Calculated properties

Compound, Symmetry, Functional, Result
Na4Mn2P2O7F6, No. 13, r²SCAN+U, theoretical minimum vertical gap between the valence and conduction bands 1.86 eV
Li3NbSeS3, I-43m, HSEsol, theoretical minimum vertical gap between the valence and conduction bands 1.88 eV; D_calc 3.48 g cm⁻³; energy relative to the most stable decomposition products 57 meV per atom
CsB2AsO6, Ima2, hybrid DFT (HSE06), theoretical minimum vertical gap between the valence and conduction bands 4.33 eV
CrMgF4, No. 9, r²SCAN+U, theoretical minimum vertical gap between the valence and conduction bands 2.04 eV